Compound  Symmetry  Case  Method  Remark  Result
CuAu-I ordered In0.5Ga0.5As  -  Hf-on-Ga substitution, In and Ga in alternate (001) planes (the real alloy is mostly random), charge +1, atom: As with 1 Ga at 2.50 Å, 1 Hf at 2.58 Å and 2 In at 2.66 Å, 2.6 Å from the defect  PBEsol ΔSCF on r2SCAN geometries  such values missed their lab check; one k-point can split like atoms by about 0.3 eV  As 3d core-level shift relative to the perfect crystal 0.10 eV
lanthanum and cerium co-doped monoclinic ZrO2 (P21/c) on 6.25% and 3.12% of cation sites respectively, with 1.56% of O sites vacant for charge compensation  -  stress-free, one quasi-random Zr29La2CeO63 cell  r2SCAN  not checked against measurements  relative energy with respect to the ferroelectric Pca2_1 phase -20.7 meV per formula unit
clean TiN(100)  -  MoO2Cl2 adsorbed on a full inhibitor layer of hexamethyldisilazane (bound by SiMe3(NHSiMe3) → Si2C6H18N* + ½ H2; 1.7 per nm²), less one molecule per cell,, 1.78 nm² cell, gas at 10 Pa  transition-state theory on rev-vdW-DF2//r2SCAN+rVV10  not checked against measurements; its electronic state is in doubt; with estimated vibrations  log10(equilibrium coverage) of the molecularly adsorbed species at 400 °C, as a fraction of sites and with reactions neglected 0.0
TiSi2  #70  interstitial B, with a the shortest axis and c the longest  r2SCAN  not checked against measurements  E_f − E_f,min for B sites, Ti-rich limit bounded by zero native defect formation energy 0.00 eV; E_f − E_f,min for B sites, Si-rich limit bounded by zero native defect formation energy 0.00 eV; relative formation energy of B (most stable site = 0) at chemical potentials midway between the two limits 0.00 eV